Computed values

crystal	symmetry	system	expt.	theory	electron work function [eV]
tetragonal WPt	P4/mmm, no. 123	(201)-oriented surface	-	r²SCAN	5.0
orthorhombic NbPdB	Pnma, no. 62	(102)-oriented surface	-	r²SCAN	4.8
WOs3	P63/mmc	(20-21) surface	-	r²SCAN	5.1
hexagonal Mn3Pt	P63/mmc, no. 194	(0001)-oriented surface	-	r²SCAN	4.5
Y2Rh2In	P4/mbm	(211) surface	-	r²SCAN	3.6
rhombohedral bismuth	R-3m, no. 166	(01-12)-oriented surface	Bi (α-As type, R-3m): work function = 4.3 eV	r²SCAN	4.1
monoclinic NaHgGe	P21/c, no. 14	(011)-oriented surface	-	LDA	3.2
tetragonal ZrGeSb	P4/nmm, no. 129	(001)-oriented surface	-	r²SCAN	4.9